Computed values

Calculations on fluorite-type CaF2(111) covered by Fe(110) with r2SCAN+rVV10 (remark: this method failed a lab check: a work of adhesion's change between two substrates) yield an interfacial work of separation of 0.49 J/m², a work of adhesion (capped at twice the metal surface energy) of 0.49 J/m² and a contact angle (CA) of 146 degrees.